Crystal	Symmetry	Case	Functional	Remark	Result
wurtzite gallium mononitride	P63mc, hexagonal	Cd–H complex (Cd_Ga–H_i), charge 0, Cs symmetry, local vibrational mode: the highest of 4, mainly a stretch of N-H	r2SCAN	-	kinetic energy distribution (KED) fraction for the H atom in the defect 0.94; fractional contribution to the kinetic energy of the mode from one nitrogen atom located 1.02 Å from the defect hydrogen 0.06; vibration angle of the defect's H atom with respect to the c-axis 71 deg
surface reaction CH2C_ads → CHC_ads + H_ads on CoAl(110), Al/Co termination	-	-	harmonic transition-state theory on r2SCAN+rVV10//rev-vdW-DF2	the same calculation in rev-vdW-DF2 missed its lab check on barriers; the slab's lower magnetic state isn't used	log10 of the rate constant of the forward reaction in s⁻¹ at 200 °C 5.2; log10 of the rate constant of the forward reaction in s⁻¹ at 300 °C 6.6; log10 of the rate constant of the forward reaction in s⁻¹ at 400 °C 7.7; common logarithm of the rate constant of the back reaction in s⁻¹ per site, at 300 °C and unit coverages 5.1
amorphous Al2O3 with 7.2 OH per nm²	-	reaction SiMe3Cl → SiMe3* + Cl* (SiMe3Cl = chlorotrimethylsilane), 1.11 nm² cell	rev-vdW-DF2//r2SCAN+rVV10	r2SCAN+rVV10 missed its lab check on barriers; one patch of a glass that a learned potential made; the slab has a lower form	transition-state energy relative to the adsorbed state 1.11 eV; apparent activation energy relative to the separated reactants 0.45 eV
(11-21)[1-100] symmetric tilt grain boundary in AlB2-type TiB2	-	-	LAK + Landauer transport	the same calculation in r2SCAN missed its lab check on pure metals' clean boundaries	resistance-area product 3.45 fΩ m²; mean electron reflectivity 54.9 %; areal Landauer conductance 0.1592 ×10¹⁵ S/m²